Simulation summary

crystal  space group  case  theory  result  experiment
Ag₂RbSSe₃V  C2  -  r2SCAN  formation energy from the elements -0.72 eV/atom  -
Sr2GaAl  P63/mmc  (0001) surface  r2SCAN+rVV10  work function Φ 3.04 eV  -
niobium cobalt phosphide (Nb₂Co₁₂P₇)  P6̄  -  r2SCAN  elastic shear modulus 111 GPa; modulus of elasticity 288 GPa  -
pentavanadium octasulfide (V₅S₈)  C2/m  -  r2SCAN  mass density 3.76 g/cm³; formation energy with respect to competing phases -21 meV/atom; cohesive energy per atom 4.81 eV/atom  density = 3.9 g/cm³ (single crystal, F2/m setting, measured density)